monoclinic Nb₂WReS₈ (Pm, monoclinic) / PET-OMat-S (machine-learned potential) (remark: doubtful: it includes the strain energy of another functional's geometry) / relative energy taking the Pmm2 atomic ordering with 0% unlike-species pairs as zero -100.9 meV atom⁻¹